Mg1 N5 Ti4 [#166]
functional: DFT-r2SCAN
shear modulus: 190 GPa
Young's modulus E: 458 GPa